Calculated properties

Q: What does GGA-PBEsol give for Zr3O (P6322)?
A: The mean density of states in a window of roughly ±0.2 eV centred on E_F is 0.703 states/eV per atom.

Q: What does r2SCAN-L give for Au2Pd6Re (C2/m)?
A: The mean density of states in a window of roughly ±0.2 eV centred on E_F is 1.146 states/eV per atom.

Q: What does PBEsol+SOC give for Pt2Co3 (P-3m1) (+0.75% equibiaxial strain in (0001))?
A: The mean density of states in a window of roughly ±0.2 eV centred on E_F is 0.999 states/eV per atom, the maximum atom-resolved spin moment is 1.818 μ_B and the maximum absolute site-resolved orbital moment m_orb is 0.101 μ_B.

Q: What does MS1 give for IrZr2Si2 (Immm) (remark: doubtful: the average over energy may be far from the value at the Fermi level itself, and can even change the other way)?
A: The mean density of states in a window of roughly ±0.2 eV centred on E_F is 0.508 states/eV per atom.

Q: What does r2SCAN+SOC give for Pt4Mg2B (Cmmm) (-1% equibiaxial strain in (001))?
A: The mean density of states in a window of roughly ±0.2 eV centred on E_F is 0.286 states/eV per atom.

Task: estimate the GGA-PBEsol result for Al5Cu3Ru (I-4m2) ([100] axis strained by +2.4%, remaining dimensions unchanged).
Answer: mean density of states in a window of roughly ±0.2 eV centred on E_F 0.486 states/eV per atom, energy relative to the unstrained structure 4.703 meV/atom and uniaxial tensile stress (negative in compression) 4.167 GPa

Q: What does LDA give for W2TiTe6 (P-6m2)?
A: The mean density of states in a window of roughly ±0.2 eV centred on E_F is 0.275 states/eV per atom.

Task: estimate the LDA result for BiScZn (P4/nmm).
Answer: mean density of states in a window of roughly ±0.2 eV centred on E_F 0.549 states/eV per atom

Task: estimate the GGA-PBEsol result for Ga5InAg (P4/mmm) ((110) biaxial strain, ε_∥ = +2.4%, ε_⊥ = 0).
Answer: mean density of states in a window of roughly ±0.2 eV centred on E_F 0.378 states/eV per atom and mean biaxial stress (tension positive) 2.117 GPa

Q: What does GGA-PBEsol give for CuCo6 (C2/m)?
A: The mean density of states in a window of roughly ±0.2 eV centred on E_F is 1.043 states/eV per atom, the spin polarization ratio near the Fermi energy is -69.97 % and the maximum atom-resolved spin moment is 1.661 μ_B.

Task: estimate the r2SCAN-L result for AlNb2Mo (Immm).
Answer: mean density of states in a window of roughly ±0.2 eV centred on E_F 0.818 states/eV per atom and mean carrier speed at the Fermi energy 3.017 10⁵ m/s

Task: estimate the GGA-PBEsol result for MnP-type molybdenum monoarsenide.
Answer: mean density of states in a window of roughly ±0.2 eV centred on E_F 0.578 states/eV per atom

Q: What does GGA-PBEsol give for Zn4Cu3Mn (P4/mmm) (-0.75% equibiaxial strain in (100))?
A: The mean density of states in a window of roughly ±0.2 eV centred on E_F is 0.346 states/eV per atom, the spin polarization ratio near the Fermi energy is -20.76 %, the maximum atom-resolved spin moment is 2.672 μ_B, the energy relative to the unstrained structure is 0.801 meV/atom and the mean biaxial stress (tension positive) is -1.421 GPa.

Q: What does r2SCAN+D3(BJ) give for Sn2TaSSe5 (P3m1)?
A: The mean density of states in a window of roughly ±0.2 eV centred on E_F is 0.270 states/eV per atom.

Task: estimate the mTASK result for Ir2FeMo (P4/mmm).
Answer: mean density of states in a window of roughly ±0.2 eV centred on E_F 0.562 states/eV per atom and mean carrier speed at the Fermi energy 4.750 10⁵ m/s

Q: What does r²SCAN give for BaRuPF (P4/nmm) (+2% uniaxial strain along [100], other dimensions held)?
A: The mean density of states in a window of roughly ±0.2 eV centred on E_F is 0.281 states/eV per atom, the energy relative to the unstrained structure is 3.633 meV/atom and the uniaxial tensile stress (negative in compression) is 3.051 GPa.

Q: What does r2SCAN+SOC give for HfTi3N2 (P4mm) (+2.25% uniaxial strain along [001])?
A: The mean density of states in a window of roughly ±0.2 eV centred on E_F is 0.451 states/eV per atom, the energy relative to the unstrained structure is 4.507 meV/atom and the uniaxial tensile stress (negative in compression) is 4.740 GPa.

Q: What does LDA give for ZrZnInAl (Pmmm)?
A: The mean density of states in a window of roughly ±0.2 eV centred on E_F is 0.252 states/eV per atom, the mean carrier speed at the Fermi energy is 8.169 10⁵ m/s, the G_VRH is 74.17 GPa, the Hill-averaged Young's modulus is 183.2 GPa, the ν_H is 0.235 and the polycrystalline longitudinal sound velocity is 5.480 km/s.

Q: What does r²SCAN give for Zr2Hf2CN3 (P3m1) (-1.5% equibiaxial strain in (0001))?
A: The mean density of states in a window of roughly ±0.2 eV centred on E_F is 0.251 states/eV per atom, the energy relative to the unstrained structure is 11.21 meV/atom and the mean biaxial stress (tension positive) is -9.797 GPa.

Q: What does TM give for cerium oxide fluoride (P63/mmc)?
A: The mean density of states in a window of roughly ±0.2 eV centred on E_F is 1.923 states/eV per atom, the spin polarization ratio near the Fermi energy is 100 % and the maximum atom-resolved spin moment is 0.960 μ_B.

Task: estimate the GGA-PBEsol result for GaRuLa3 (Fmmm) (sheared by +4.5% between the [001] and [100] axes).
Answer: mean density of states in a window of roughly ±0.2 eV centred on E_F 0.751 states/eV per atom, energy relative to the unstrained structure 2.315 meV/atom and shear component of the stress tensor 0.651 GPa

Task: estimate the SCAN+rVV10 result for Ga2Al2Ca2Ba (R-3m).
Answer: mean density of states in a window of roughly ±0.2 eV centred on E_F 0.493 states/eV per atom

Q: What does r²SCAN give for La4Mg3Ge (P4/mmm) (+1% equibiaxial strain in (110))?
A: The mean density of states in a window of roughly ±0.2 eV centred on E_F is 0.947 states/eV per atom, the energy relative to the unstrained structure is 1.477 meV/atom and the mean biaxial stress (tension positive) is 0.801 GPa.

Task: estimate the TM result for LiRhNiGa (F-43m).
Answer: mean density of states in a window of roughly ±0.2 eV centred on E_F 0.352 states/eV per atom and mean carrier speed at the Fermi energy 5.824 10⁵ m/s

Q: What does MS-B86bl give for Sc3PtZn2 (P-3m1)?
A: The mean density of states in a window of roughly ±0.2 eV centred on E_F is 0.620 states/eV per atom.

Task: estimate the r²SCAN result for AlV4 (Fmmm) (using the Nb4Al cell parameters).
Answer: mean density of states in a window of roughly ±0.2 eV centred on E_F 1.595 states/eV per atom

Task: estimate the GGA-PBEsol result for CuGePS (R3m) (+3% shear strain between [0001] and [1-100]).
Answer: mean density of states in a window of roughly ±0.2 eV centred on E_F 0.086 states/eV per atom, energy relative to the unstrained structure 2.029 meV/atom and shear component of the stress tensor 1.169 GPa

Task: estimate the r2SCAN-L result for AgZrLaN (Cmcm) (+1% equibiaxial strain in (100)).
Answer: mean density of states in a window of roughly ±0.2 eV centred on E_F 0.568 states/eV per atom

Q: What does GGA-PBEsol give for PtPd3P (C2/m) (+1% biaxial strain in the (001) plane)?
A: The mean density of states in a window of roughly ±0.2 eV centred on E_F is 0.438 states/eV per atom, the energy relative to the unstrained structure is 2.976 meV/atom and the mean biaxial stress (tension positive) is 3.360 GPa.

Task: estimate the r²SCAN result for copper monoxide (Cmce) (ε_[100] = +0.5%, uniaxial).
Answer: mean density of states in a window of roughly ±0.2 eV centred on E_F 0.605 states/eV per atom, energy relative to the unstrained structure 0.246 meV/atom and uniaxial tensile stress (negative in compression) 1.255 GPa

Task: estimate the mBEEF result for GaZn3Au4Ba2 (P-4m2).
Answer: mean density of states in a window of roughly ±0.2 eV centred on E_F 0.398 states/eV per atom

Q: What does rev-vdW-DF2 give for C2GeSi (R3m) (-1% equibiaxial strain in (0001))?
A: The mean density of states in a window of roughly ±0.2 eV centred on E_F is 0.229 states/eV per atom, the energy relative to the unstrained structure is 3.131 meV/atom and the mean biaxial stress (tension positive) is -4.099 GPa.